Calculated properties

Within RPBE + transition-state theory with r2SCAN vibrations, orthorhombic Ni5Al3 (space group Cmmm, no. 65) (0.2 at.% excess Ni, with the a axis shorter than b) (remark: the same calculation in r2SCAN missed its lab check on diffusion in compounds; a lower path may exist) is found to have a Arrhenius activation energy at 300 °C of the net-transport (not tracer) diffusivity of Al (along b) of 3.00 eV, a log10 of the net-transport (not tracer) diffusivity of Al in cm²/s at 100 °C (along b) of -41.7, a log10 of the net-transport (not tracer) diffusivity of Al in cm²/s at 300 °C (along b) of -27.6 and a log10 of the net-transport (not tracer) diffusivity of Al in cm²/s at 400 °C (along b) of -23.7.
Al3Nb (space group I4/mmm) (stoichiometric crystal, D022 structure) was studied in RPBE + transition-state theory with r2SCAN vibrations (remark: the same calculation in r2SCAN missed its lab check on diffusion in compounds; leaves out a mechanism that could be faster; a lower path may exist), where its Arrhenius activation energy at 300 °C of the net-transport (not tracer) diffusivity of Al (in the basal plane) equals 2.65 eV, its log10 of the net-transport (not tracer) diffusivity of Al in cm²/s at 100 °C (in the basal plane) equals -36.8, its log10 of the net-transport (not tracer) diffusivity of Al in cm²/s at 300 °C (in the basal plane) equals -24.3 and its log10 of the net-transport (not tracer) diffusivity of Al in cm²/s at 400 °C (in the basal plane) equals -20.9.
Within PBEsol + transition-state theory with r2SCAN vibrations, PdAl (space group P213) (stoichiometric crystal) (remark: the same calculation in r2SCAN missed its lab check on diffusion in compounds) is found to have a Arrhenius activation energy at 300 °C of the net-transport (not tracer) diffusivity of Al of 2.98 eV, a log10 of the net-transport (not tracer) diffusivity of Al in cm²/s at 100 °C of -41.1, a log10 of the net-transport (not tracer) diffusivity of Al in cm²/s at 300 °C of -27.0 and a log10 of the net-transport (not tracer) diffusivity of Al in cm²/s at 400 °C of -23.1.
CuAl2 (space group I4/mcm) (stoichiometric crystal) was studied in r2SCAN + transition-state theory with r2SCAN vibrations (remark: this method missed its lab check on diffusion in compounds; a lower path may exist), where its Arrhenius activation energy at 300 °C of the net-transport (not tracer) diffusivity of Al (in the basal plane) equals 1.78 eV, its log10 of the net-transport (not tracer) diffusivity of Al in cm²/s at 100 °C (in the basal plane) equals -25.6, its log10 of the net-transport (not tracer) diffusivity of Al in cm²/s at 300 °C (in the basal plane) equals -17.2, its log10 of the net-transport (not tracer) diffusivity of Al in cm²/s at 400 °C (in the basal plane) equals -14.9, its prefactor of the net-transport (not tracer) diffusivity of Al (in the basal plane) equals 0.02 cm²/s and its activation volume of the net-transport (not tracer) diffusivity of Al (in the basal plane) equals 1.02 atomic volumes.
tetragonal tantalum trialuminide (space group I4/mmm, no. 139) (stoichiometric crystal, D022 structure) was studied in r2SCAN + transition-state theory with r2SCAN vibrations (remark: this method missed its lab check on diffusion in compounds; a lower path may exist), where its Arrhenius activation energy at 300 °C of the net-transport (not tracer) diffusivity of Al (in the basal plane) equals 2.87 eV, its log10 of the net-transport (not tracer) diffusivity of Al in cm²/s at 100 °C (in the basal plane) equals -40.0, its log10 of the net-transport (not tracer) diffusivity of Al in cm²/s at 300 °C (in the basal plane) equals -26.5, its log10 of the net-transport (not tracer) diffusivity of Al in cm²/s at 400 °C (in the basal plane) equals -22.8, its prefactor of the net-transport (not tracer) diffusivity of Al (in the basal plane) equals 0.05 cm²/s and its activation volume of the net-transport (not tracer) diffusivity of Al (in the basal plane) equals 1.03 atomic volumes.
Within RPBE + transition-state theory with r2SCAN vibrations, monoclinic AuAl (space group P21/m, no. 11) (0.2 at.% excess Au, cell with β = 92°) (remark: the same calculation in r2SCAN missed its lab check on diffusion in compounds; a lower path may exist) is found to have a Arrhenius activation energy at 300 °C of the net-transport (not tracer) diffusivity of Al (along b) of 0.74 eV, a log10 of the net-transport (not tracer) diffusivity of Al in cm²/s at 100 °C (along b) of -13.3, a log10 of the net-transport (not tracer) diffusivity of Al in cm²/s at 300 °C (along b) of -9.8 and a log10 of the net-transport (not tracer) diffusivity of Al in cm²/s at 400 °C (along b) of -8.8.
Cu3Al (space group Pmmn) (0.2 at.% excess Cu, with the a axis shorter than b) was studied in PBEsol + transition-state theory with r2SCAN vibrations (remark: the same calculation in r2SCAN missed its lab check on diffusion in compounds; leaves out a mechanism that could be faster; a lower path may exist), where its Arrhenius activation energy at 300 °C of the net-transport (not tracer) diffusivity of Al (along a) equals 2.54 eV, its log10 of the net-transport (not tracer) diffusivity of Al in cm²/s at 100 °C (along a) equals -32.7, its log10 of the net-transport (not tracer) diffusivity of Al in cm²/s at 300 °C (along a) equals -22.1 and its log10 of the net-transport (not tracer) diffusivity of Al in cm²/s at 400 °C (along a) equals -18.7.
Within RPBE + transition-state theory with r2SCAN vibrations, orthorhombic Al2Ti (space group Cmmm, no. 65) (0.2 at.% excess Ti, with the a axis shorter than b) (remark: the same calculation in r2SCAN missed its lab check on diffusion in compounds; a lower path may exist) is found to have a Arrhenius activation energy at 300 °C of the net-transport (not tracer) diffusivity of Al (along c) of 2.21 eV, a log10 of the net-transport (not tracer) diffusivity of Al in cm²/s at 100 °C (along c) of -32.3, a log10 of the net-transport (not tracer) diffusivity of Al in cm²/s at 300 °C (along c) of -21.9 and a log10 of the net-transport (not tracer) diffusivity of Al in cm²/s at 400 °C (along c) of -19.0.
HfAl (space group Cmcm) (stoichiometric crystal) was studied in PBEsol + transition-state theory with r2SCAN vibrations (remark: the same calculation in r2SCAN missed its lab check on diffusion in compounds; a lower path may exist), where its Arrhenius activation energy at 300 °C of the net-transport (not tracer) diffusivity of Al (along b) equals 4.55 eV, its log10 of the net-transport (not tracer) diffusivity of Al in cm²/s at 100 °C (along b) equals -61.0, its log10 of the net-transport (not tracer) diffusivity of Al in cm²/s at 300 °C (along b) equals -39.5 and its log10 of the net-transport (not tracer) diffusivity of Al in cm²/s at 400 °C (along b) equals -33.6.
cubic Al2Y (space group Fd-3m, no. 227) (0.2 at.% excess Al) was studied in RPBE + transition-state theory with r2SCAN vibrations (remark: the same calculation in r2SCAN missed its lab check on diffusion in compounds; a lower path may exist), where its Arrhenius activation energy at 300 °C of the net-transport (not tracer) diffusivity of Al equals 2.27 eV, its log10 of the net-transport (not tracer) diffusivity of Al in cm²/s at 100 °C equals -33.5, its log10 of the net-transport (not tracer) diffusivity of Al in cm²/s at 300 °C equals -24.1 and its log10 of the net-transport (not tracer) diffusivity of Al in cm²/s at 400 °C equals -20.8.
Within PBEsol + transition-state theory with r2SCAN vibrations, cubic scandium trialuminide (space group Pm-3m, no. 221) (stoichiometric crystal) (remark: the same calculation in r2SCAN missed its lab check on diffusion in compounds; a lower path may exist) is found to have a Arrhenius activation energy at 300 °C of the net-transport (not tracer) diffusivity of Al of 2.27 eV, a log10 of the net-transport (not tracer) diffusivity of Al in cm²/s at 100 °C of -32.1, a log10 of the net-transport (not tracer) diffusivity of Al in cm²/s at 300 °C of -21.4 and a log10 of the net-transport (not tracer) diffusivity of Al in cm²/s at 400 °C of -18.4.
orthorhombic Al3Ni (space group Pnma, no. 62) (0.2 at.% excess Ni) was studied in PBEsol + transition-state theory with r2SCAN vibrations (remark: the same calculation in r2SCAN missed its lab check on diffusion in compounds; leaves out a mechanism that could be faster; a lower path may exist), where its Arrhenius activation energy at 300 °C of the net-transport (not tracer) diffusivity of Al (along a) equals 1.88 eV, its log10 of the net-transport (not tracer) diffusivity of Al in cm²/s at 100 °C (along a) equals -27.4, its log10 of the net-transport (not tracer) diffusivity of Al in cm²/s at 300 °C (along a) equals -18.5 and its log10 of the net-transport (not tracer) diffusivity of Al in cm²/s at 400 °C (along a) equals -16.1.
cubic nickel monoaluminide (space group Pm-3m, no. 221) (0.2 at.% excess Al) was studied in r2SCAN + transition-state theory with r2SCAN vibrations (remark: this method missed its lab check on diffusion in compounds; a lower path may exist), where its Arrhenius activation energy at 300 °C of the net-transport (not tracer) diffusivity of Al equals 3.44 eV, its log10 of the net-transport (not tracer) diffusivity of Al in cm²/s at 100 °C equals -47.7, its log10 of the net-transport (not tracer) diffusivity of Al in cm²/s at 300 °C equals -31.6, its log10 of the net-transport (not tracer) diffusivity of Al in cm²/s at 400 °C equals -27.1, its prefactor of the net-transport (not tracer) diffusivity of Al equals 0.04 cm²/s and its activation volume of the net-transport (not tracer) diffusivity of Al equals 1.35 atomic volumes.
Within r2SCAN + transition-state theory with r2SCAN vibrations, rhombohedral Al5Mo (space group R-3c, no. 167) (0.2 at.% excess Mo) (remark: this method missed its lab check on diffusion in compounds; a lower path may exist) is found to have a Arrhenius activation energy at 300 °C of the net-transport (not tracer) diffusivity of Al (in the basal plane) of 1.05 eV, a log10 of the net-transport (not tracer) diffusivity of Al in cm²/s at 100 °C (in the basal plane) of -16.7, a log10 of the net-transport (not tracer) diffusivity of Al in cm²/s at 300 °C (in the basal plane) of -11.8, a log10 of the net-transport (not tracer) diffusivity of Al in cm²/s at 400 °C (in the basal plane) of -10.4, a prefactor of the net-transport (not tracer) diffusivity of Al (in the basal plane) of 0.003 cm²/s and an activation volume of the net-transport (not tracer) diffusivity of Al (in the basal plane) of 0.82 atomic volumes.
Within r2SCAN + transition-state theory with r2SCAN vibrations, hexagonal Zr4Al3 (space group P6/mmm, no. 191) (stoichiometric crystal) (remark: this method missed its lab check on diffusion in compounds; leaves out a mechanism that could be faster; a lower path may exist) is found to have a Arrhenius activation energy at 300 °C of the net-transport (not tracer) diffusivity of Al (along c) of 5.43 eV, a log10 of the net-transport (not tracer) diffusivity of Al in cm²/s at 100 °C (along c) of -71.5, a log10 of the net-transport (not tracer) diffusivity of Al in cm²/s at 300 °C (along c) of -45.9, a log10 of the net-transport (not tracer) diffusivity of Al in cm²/s at 400 °C (along c) of -38.8, a prefactor of the net-transport (not tracer) diffusivity of Al (along c) of 70 cm²/s and an activation volume of the net-transport (not tracer) diffusivity of Al (along c) of 0.46 atomic volumes.
trigonal Ni2Al3 (space group P-3m1, no. 164) (0.2 at.% excess Al) was studied in RPBE + transition-state theory with r2SCAN vibrations (remark: the same calculation in r2SCAN missed its lab check on diffusion in compounds; leaves out a mechanism that could be faster; a lower path may exist), where its Arrhenius activation energy at 300 °C of the net-transport (not tracer) diffusivity of Al (along c) equals 2.60 eV, its log10 of the net-transport (not tracer) diffusivity of Al in cm²/s at 100 °C (along c) equals -39.8, its log10 of the net-transport (not tracer) diffusivity of Al in cm²/s at 300 °C (along c) equals -27.5 and its log10 of the net-transport (not tracer) diffusivity of Al in cm²/s at 400 °C (along c) equals -24.1.